First-principles data

[r2SCAN with independent particles and r2SCAN's gap, at long wavelengths] ZnBaSbH (P3m1): long-wave birefringence by independent particles = 0.464, long-wave refractive index by independent particles = 3.21
[r2SCAN with independent particles and HSE06's gap, at long wavelengths] AgMoO6As (P2_1/c): long-wave birefringence by independent particles = 0.196, long-wave refractive index by independent particles = 2.10
[r2SCAN+rVV10 with independent particles and HSE06's gap, at long wavelengths] ScCl2F (Immm): long-wave birefringence by independent particles = 0.217, long-wave refractive index by independent particles = 1.76
[r2SCAN with independent particles and HSE06's gap, at long wavelengths] B4P4N4Se3 (Cm): long-wave birefringence by independent particles = 0.080, long-wave refractive index by independent particles = 2.06
[r2SCAN+rVV10 with independent particles and HSE06's gap, at long wavelengths] SnSbTe2Cl (R3m): long-wave birefringence by independent particles = 0.512, long-wave refractive index by independent particles = 4.23
[r2SCAN+rVV10 with independent particles and HSE06's gap, at long wavelengths] Li4I2Te2O6 (P2_1/c): long-wave birefringence by independent particles = 0.701, long-wave refractive index by independent particles = 2.16
[r2SCAN+rVV10 with independent particles and HSE06's gap, at long wavelengths] P4S5 (P21/m): long-wave birefringence by independent particles = 0.216, long-wave refractive index by independent particles = 2.49
[r2SCAN+rVV10 with independent particles and HSE06's gap, at long wavelengths] RaTeI (Pnma): long-wave birefringence by independent particles = 0.929, long-wave refractive index by independent particles = 2.74
[r2SCAN with independent particles and HSE06's gap, at long wavelengths] AcTeBr (P21/c): long-wave birefringence by independent particles = 0.159, long-wave refractive index by independent particles = 2.27
[r2SCAN+rVV10 with independent particles and HSE06's gap, at long wavelengths] AgLi3Te4 (Pnma): long-wave birefringence by independent particles = 0.683, long-wave refractive index by independent particles = 3.02
[r2SCAN+rVV10 with independent particles and HSE06's gap, at long wavelengths] SnInO3F (Amm2): long-wave birefringence by independent particles = 0.105, long-wave refractive index by independent particles = 1.86
[r2SCAN with independent particles and HSE06's gap, at long wavelengths] Nb2O5 (P2/m): long-wave birefringence by independent particles = 0.346, long-wave refractive index by independent particles = 2.36 [expt.: Nb2O5 (B, C2/c): refractive index = 2.64 (at 632.8 nm)]
[r2SCAN+rVV10 with independent particles and HSE06's gap, at long wavelengths] ZnMg2BN3 (R3m): long-wave birefringence by independent particles = 0.049, long-wave refractive index by independent particles = 2.05
[r2SCAN with independent particles and HSE06's gap, at long wavelengths] Ti12Hg7Sr5O36 (Immm): long-wave birefringence by independent particles = 0.038, long-wave refractive index by independent particles = 2.45
[r2SCAN with independent particles and HSE06's gap, at long wavelengths] Hg6(PF6)Te4F3 (R-3): long-wave birefringence by independent particles = 0.011, long-wave refractive index by independent particles = 2.05
[r2SCAN+rVV10 with independent particles and HSE06's gap, at long wavelengths] CaGe2S5 (Fd-3m): long-wave birefringence by independent particles = 0.000